At the r²SCAN level, YAgOSe(11-20) (R-3m, #166) (7.9 Å film) shows a surface energy of 0.57 J/m².